DFT results

Task: estimate the r²SCAN result for Mg5ZnIn (space group P4/mmm).
Answer: permittivity at 633 nm (ε1) -27 and permittivity at 633 nm (ε2) 18

Q: What does r²SCAN give for MgIrPdZn (space group F-43m)?
A: The permittivity at 633 nm (ε1) is -6.8 and the permittivity at 633 nm (ε2) is 18.